Q: What does r2SCAN with spin–orbit coupling give for silver titanate (C2/c) (remark: The holes are so heavy that they may hop rather than move in bands, which the calculation assumes)?
A: The 900 K thermoelectric power (TEP) without doping is -746 μV K⁻¹.

Task: estimate the r2SCAN with spin–orbit coupling result for Ga2TeSe2 (Cc).
Answer: intrinsic thermopower along the most conductive direction at 900 K -237 μV K⁻¹, undoped Seebeck coefficient along the second-best conducting direction at 900 K -337 μV K⁻¹ and undoped Seebeck coefficient along the third-best conducting direction at 900 K -827 μV K⁻¹